First-principles data

1. AsC$_{6}$F$_{9}$Sb$_{2}$ (space group #6): r²SCAN+rVV10 mass per unit volume 3.73 g cm⁻³, ΔE vs. competing phases 33 meV/atom, cohesion energy 5.09 eV/atom
2. Cs2LiIrF6 (space group Fm-3m): DFT-r2SCAN mass per unit volume 6.10 g cm⁻³, ΔE vs. competing phases 56 meV/atom, cohesion energy 4.05 eV/atom
3. K$_{2}$Sn$_{4}$Sr (space group #15), no spin: DFT-PBE mass per unit volume 3.53 g cm⁻³, cohesion energy 2.59 eV/atom
4. ordered Hg$_{0.8}$Cd$_{0.2}$O (space group #5): r²SCAN+rVV10 mass per unit volume 11.11 g cm⁻³, ΔE vs. competing phases 67 meV/atom, cohesion energy 2.41 eV/atom
5. Cs2K4Fe2O5 (space group C2/m): DFT-PBE mass per unit volume 3.58 g cm⁻³, ΔE vs. competing phases -14 meV/atom, cohesion energy 3.58 eV/atom
6. FePdPt (space group #44): DFT-r2SCAN mass per unit volume 13.81 g cm⁻³, ΔE vs. competing phases 16 meV/atom, cohesion energy 5.05 eV/atom, total DOS at the Fermi energy 0.53 per eV per atom
7. Mn4Al11 (space group P-1): DFT-PBE mass per unit volume 4.06 g cm⁻³, ΔE vs. competing phases -35 meV/atom, cohesion energy 3.82 eV/atom
8. B$_{3}$BeFeMn$_{3}$ (space group #6): DFT-r2SCAN mass per unit volume 6.37 g cm⁻³, ΔE vs. competing phases 56 meV/atom, cohesion energy 4.93 eV/atom, total DOS at the Fermi energy 0.22 per eV per atom
9. La$_{2}$MnNbO$_{6}$ (space group #14): DFT-r2SCAN mass per unit volume 6.52 g cm⁻³, cohesion energy 6.58 eV/atom
10. As$_{2}$CaCd (space group #11): r²SCAN+rVV10 mass per unit volume 5.51 g cm⁻³, cohesion energy 3.13 eV/atom, total DOS at the Fermi energy 0.112 per eV per atom
11. HfOZr$_{2}$ (space group #20): DFT-r2SCAN mass per unit volume 8.85 g cm⁻³, ΔE vs. competing phases 10 meV/atom, cohesion energy 6.64 eV/atom, total DOS at the Fermi energy 0.62 per eV per atom
12. F$_{13}$Hg$_{7}$ (space group #139): DFT-r2SCAN mass per unit volume 9.36 g cm⁻³, ΔE vs. competing phases 72 meV/atom, cohesion energy 2.25 eV/atom, total DOS at the Fermi energy 0.06 per eV per atom
13. ordered Cd$_{0.2}$Zn$_{0.8}$S (space group #82): DFT-PBE mass per unit volume 4.18 g cm⁻³, ΔE vs. competing phases 7 meV/atom, cohesion energy 2.83 eV/atom
14. half-Heusler BiRhZr: DFT-r2SCAN mass per unit volume 10.19 g cm⁻³, ΔE vs. competing phases -235 meV/atom, cohesion energy 5.31 eV/atom
15. LaOsC2 (space group Amm2): DFT-r2SCAN mass per unit volume 9.50 g cm⁻³, ΔE vs. competing phases 127 meV/atom, cohesion energy 6.98 eV/atom, total DOS at the Fermi energy 0.35 per eV per atom
16. B$_{4}$Dy$_{2}$OsRe (space group #31): DFT-PBE mass per unit volume 12.27 g cm⁻³, ΔE vs. competing phases 7 meV/atom, total DOS at the Fermi energy 0.53 per eV per atom
17. Ba2HgSn (space group Fm-3m): r²SCAN+rVV10 mass per unit volume 6.73 g cm⁻³, ΔE vs. competing phases -27 meV/atom, cohesion energy 2.94 eV/atom
18. BrTe$_{2}$ (space group #65): rev-vdW-DF2 mass per unit volume 4.52 g cm⁻³, total DOS at the Fermi energy 0.313 per eV per atom; vs lab value: BrTe2 (orthorhombic, Pnma): density = 5.8 g/cm³
19. Ge$_{4}$Li$_{3}$Mn$_{4}$Ni$_{5}$ (space group #215): DFT-r2SCAN mass per unit volume 6.99 g cm⁻³, ΔE vs. competing phases 29 meV/atom, cohesion energy 3.84 eV/atom, total DOS at the Fermi energy 0.33 per eV per atom
20. Lu$_{4}$MoO$_{14}$V$_{3}$ (space group #166): r²SCAN+U mass per unit volume 7.83 g cm⁻³, ΔE vs. competing phases 32 meV/atom
21. Sr2MnZrO6 (space group Fm-3m): r²SCAN+U mass per unit volume 5.58 g cm⁻³
22. Al$_{2}$Er$_{3}$Ni$_{2}$Si$_{2}$ (space group #6): DFT-r2SCAN mass per unit volume 7.60 g cm⁻³, ΔE vs. competing phases 160 meV/atom, total DOS at the Fermi energy 0.22 per eV per atom
23. Na$_{2}$O$_{5}$Zr$_{2}$ (space group #15): DFT-r2SCAN mass per unit volume 4.01 g cm⁻³, ΔE vs. competing phases 110 meV/atom, cohesion energy 6.09 eV/atom
24. AcNaO$_{2}$ (space group #141): DFT-r2SCAN mass per unit volume 6.41 g cm⁻³, ΔE vs. competing phases -39 meV/atom, cohesion energy 5.37 eV/atom